Computed values

With r2SCAN, with independent particles, we obtain for La6Ni6P16S (Cm, #8) an imaginary part of the film's refractive index at 248 nm of 2.23 and a real part of the film's complex refractive index at 248 nm of 2.45.
Calculations on Cs4Zn2SnGeTe8 (F222, #22) with r2SCAN+rVV10 yield a V/N of 39.7 Å^3/atom.
With r2SCAN+rVV10, we obtain for BaSn7S8 (Cm, #8) a heat of formation of -0.76 eV per atom.
Calculations on Sc2Cd2O (P4/nmm) with r2SCAN+rVV10 yield a highest nuclear quadrupole resonance frequency of ⁴⁵Sc of 2.42 MHz.